## amorphous SiO$_2$ film surface carrying 4.1 fluorine atoms per nm², ligand transfer F* + BCl3 → Cl* + BFCl2, which hands Cl to a top Si atom (originally bonded to 3 O and 1 F), 1.45 nm² supercell
transition-state theory on HSE06-D3(BJ)//r2SCAN+rVV10 results
remark: r2SCAN+rVV10 missed its lab check on barriers; one patch of a glass that a learned potential made
base-10 logarithm of the forward rate per unoccupied site in s⁻¹, from the gas at 1 Torr, 150 °C: -13.3
base-10 logarithm of the forward rate per unoccupied site in s⁻¹, from the gas at 1 Torr, 250 °C: -10.6
base-10 logarithm of the forward rate per unoccupied site in s⁻¹, from the gas at 1 Torr, 350 °C: -8.7
common logarithm of the elementary-step rate constant in s⁻¹ at 150 °C, referenced to the adsorbed state: -8.0
common logarithm of the elementary-step rate constant in s⁻¹ at 250 °C, referenced to the adsorbed state: -4.3
common logarithm of the elementary-step rate constant in s⁻¹ at 350 °C, referenced to the adsorbed state: -1.8

## (2×1) Si(100) with one hydrogen atom chemisorbed on each atom of the surface dimers, etch step (*Si)2(*SiH)Si(OH) + HF(g) → (*Si)(*SiH)SiF(OH) + *SiH (HF breaking the Si-Si back bond), cell area 1.18 nm²
transition-state theory on r2SCAN+rVV10 results
remark: this method missed its lab check on barriers; a lower path may exist
log10 of the forward rate per vacant site (s⁻¹) from the gas at a reactant partial pressure of 1 Torr and 25 °C: -17.0
log10 of the forward rate per vacant site (s⁻¹) from the gas at a reactant partial pressure of 1 Torr and 250 °C: -8.6
log10 of the forward rate per vacant site (s⁻¹) from the gas at a reactant partial pressure of 1 Torr and 600 °C: -4.1
decadic logarithm of the barrier-crossing rate constant in s⁻¹ from the adsorbed state at 25 °C: -15.7
decadic logarithm of the barrier-crossing rate constant in s⁻¹ from the adsorbed state at 250 °C: -3.7
decadic logarithm of the barrier-crossing rate constant in s⁻¹ from the adsorbed state at 600 °C: 2.7

## H-terminated Si(001)-(2×1), reaction Si2H6(g) + H* → Si2H5* + H2(g) (exchange with a surface group; the molecule's Si atom gives one of its own H atoms to the leaving group, and takes the surface's) at a surface Ge atom next to Ge, 2.36 nm² supercell
transition-state theory on ωB97M-V//r2SCAN+rVV10 results
remark: not checked against measurements
log10 of the rate in s⁻¹ per unoccupied site for gas-phase reactant at 1 Torr crossing the barrier at 400 °C: -10.3
log10 of the rate in s⁻¹ per unoccupied site for gas-phase reactant at 1 Torr crossing the barrier at 600 °C: -7.1
log10 of the rate in s⁻¹ per unoccupied site for gas-phase reactant at 1 Torr crossing the barrier at 800 °C: -4.9
log10 of the rate in s⁻¹ per unoccupied site for gas-phase reactant at 1 Torr crossing the barrier at 1000 °C: -3.5
log k (base 10, s⁻¹) referenced to the adsorbed state, T = 400 °C: -3.1
log k (base 10, s⁻¹) referenced to the adsorbed state, T = 600 °C: 0.8

## amorphous HfO2 with 6.7 F per nm², ligand transfer F* + NbCl5 → Cl* + NbFCl4, which hands Cl to a top Hf atom (originally bonded to 5 F and 1 O), 1.19 nm² cell
transition-state theory on r2SCAN+rVV10 results
remark: this method missed its lab check on barriers; a higher saddle may lie on the way; a lower path may exist; one patch of a glass that a learned potential made; the barrier may be largely the molecule's release from another site; the products lie above the transition state; the surface is metastable, as it has a lower form
base-10 logarithm of the forward rate per unoccupied site in s⁻¹, from the gas at 1 Torr, 350 °C: 4.1
common logarithm of the elementary-step rate constant in s⁻¹ at 150 °C, referenced to the adsorbed state: 2.7
common logarithm of the elementary-step rate constant in s⁻¹ at 250 °C, referenced to the adsorbed state: 4.6
common logarithm of the elementary-step rate constant in s⁻¹ at 350 °C, referenced to the adsorbed state: 5.9

## Ge(001)-(2×1) with all other surface sites capped by Cl, reaction SiH4(g) → SiH3* + H* (dissociative adsorption) at the two atoms of one dimer (bare Ge and bare Ge), 2.56 nm² supercell
transition-state theory on rev-vdW-DF2//r2SCAN+rVV10 results
remark: r2SCAN+rVV10 missed its lab check on barriers
log10 of the rate in s⁻¹ per unoccupied site for gas-phase reactant at 1 Torr crossing the barrier at 300 °C: 1.0
log10 of the rate in s⁻¹ per unoccupied site for gas-phase reactant at 1 Torr crossing the barrier at 400 °C: 1.3
log10 of the rate in s⁻¹ per unoccupied site for gas-phase reactant at 1 Torr crossing the barrier at 500 °C: 1.6

## β-Si3N4(0001) with 6.0 NH2 and 6.0 NH per nm², etch step (*N)2(*NH)SiBr + HF(g) → (*N)2(*NH)SiF + HBr(g) (HF replacing Br), 1.50 nm² cell
transition-state theory on HSE06-D3(BJ)//r2SCAN+rVV10 with a ωB97M-V cluster correction results
remark: r2SCAN+rVV10 missed its lab check on barriers
log10 of the forward rate per vacant site (s⁻¹) from the gas at a reactant partial pressure of 1 Torr and 250 °C: -5.9
log10 of the forward rate per vacant site (s⁻¹) from the gas at a reactant partial pressure of 1 Torr and 600 °C: -2.1
decadic logarithm of the barrier-crossing rate constant in s⁻¹ from the adsorbed state at 25 °C: -14.0
decadic logarithm of the barrier-crossing rate constant in s⁻¹ from the adsorbed state at 250 °C: -2.2
decadic logarithm of the barrier-crossing rate constant in s⁻¹ from the adsorbed state at 600 °C: 4.2

## hydrogen-terminated 4H-SiC(0001) surface, reaction NH2(g) + H* → NH3(g) (abstraction by a radical) at a surface Si atom, cell area 0.98 nm²
transition-state theory on HSE06-D3(BJ)//r2SCAN+rVV10 with a ωB97M-V cluster correction results
remark: r2SCAN+rVV10 missed its lab check on barriers
log10 of the gas-surface reaction rate per available site (s⁻¹) at a reactant partial pressure of 1 Torr and 1100 °C: 3.8
log10 of the gas-surface reaction rate per available site (s⁻¹) at a reactant partial pressure of 1 Torr and 1350 °C: 4.0
log10 of the gas-surface reaction rate per available site (s⁻¹) at a reactant partial pressure of 1 Torr and 1600 °C: 4.1

## Al-adatom (2 × 2) structure of the clean AlN(0001) surface, reaction H2(g) → H* + H* (dissociative adsorption; H goes to the Al rest atom and H to the Al adatom) at an adatom and the nearest rest atom (bare Al and bare Al), cell area 1.00 nm²
transition-state theory on HSE06-D3(BJ)//r2SCAN+rVV10 results
remark: r2SCAN+rVV10 missed its lab check on barriers
log10 of the gas-surface reaction rate per available site (s⁻¹) at a reactant partial pressure of 1 Torr and 1100 °C: 4.7
log10 of the gas-surface reaction rate per available site (s⁻¹) at a reactant partial pressure of 1 Torr and 1350 °C: 4.6
log10 of the gas-surface reaction rate per available site (s⁻¹) at a reactant partial pressure of 1 Torr and 1600 °C: 4.5